Computed values

crystal & symmetry & theory & remark & result & experiment \\
\hline
spinel zirconium(IV) nitride & - & PBEsol & without LO-TO splitting & highest zone-center phonon 776 cm⁻¹ & - \\
zinc(II) sulfide & P3m1 & HSE06 & - & calculated band gap 3.42 eV & ZnS (β, zincblende, F-43m): band gap = 3.84 eV \\